First-principles data

With r2SCAN+rVV10, we obtain for a RaUO4(10-11) slab (space group R-3m) a surface energy of 0.8 J/m2.
With DFT (r2SCAN), we obtain for a ScPO4(110) slab (space group Cmcm) a surface energy of 1.5 J/m2.
With DFT (PBE), we obtain for a Ba2Rh(331) slab (space group Fm-3m) a surface energy of 0.4 J/m2.
With DFT (PBE), we obtain for a Li2SrGe(101) slab (space group Pmmn) a surface energy of 0.5 J/m2.
With r2SCAN+rVV10, we obtain for a CaCuP(10-13) slab (space group P63/mmc) a surface energy of 1.4 J/m2.
With r2SCAN+rVV10, we obtain for a Ba3PN(001) slab (space group P21/c) a surface energy of 0.5 J/m2.
With DFT (PBE), we obtain for an AcSi2(11-21) slab (space group P6/mmm) a surface energy of 0.7 J/m2.
Calculations on a Cs2Pt4AuP2(010) slab (space group Cmmm) with r2SCAN+rVV10 yield a surface energy of 0.5 J/m2.
Calculations on a BaAuBi(210) slab (space group F-43m) with DFT (PBE) (remark: perhaps lowered by a distortion) yield a surface energy of 0.4 J/m2.
With DFT (PBE), we obtain for the (001) surface of LaRuPO (space group P4/nmm) a surface energy of 1.1 J/m2.
With DFT (r2SCAN), we obtain for a BaIr2Sn2(103) slab (space group I4/mmm) a surface energy of 0.8 J/m2.
Calculations on a BaNiN(100) slab (space group Pnma) with DFT (r2SCAN) yield a surface energy of 0.5 J/m2.
With DFT (r2SCAN), we obtain for the (001) surface of La2BiO2 (space group I4/mmm) a surface energy of 1.0 J/m2.
With DFT (r2SCAN), we obtain for a SrPdPb(101) slab (space group Pnma) a surface energy of 0.6 J/m2.
With DFT (r2SCAN), we obtain for a NiSi3As(0001) slab (space group P3m1) (spin polarisation off) a surface energy of 0.0 J/m2.
Calculations on an Ac2O2Te(001) slab (space group I4/mmm) with r2SCAN+rVV10 yield a surface energy of 0.9 J/m2.